Calculated properties

Calculations on a surface Co atom (bonded to 9 Co, and to Cl and W of the adsorbate; 0.1 Å above the adsorbate-free surface's top heavy atom; one of 2 alike) beside reacted WOCl4 (split into Cl3OW (on Co) and Cl (on Co)) on pristine Co(0001) (surface coverage 1.19 nm⁻²) with r2SCAN ΔSCF on r2SCAN+rVV10 geometries (remark: its lab check passed, but had no case like this; its calibration, in a metal, may not carry over; other products may be lower; about the mean of a spin-split line) yield a core-level Co 2p3/2 binding energy (from the Fermi level, calibrated to one measured line) of 778.22 eV.